Simulation summary

crystal; space group; functional; volume [Å³ per atom]
intermetallic BaSrCd₃Hg; R3m, rhombohedral; GGA-PBEsol; 27.6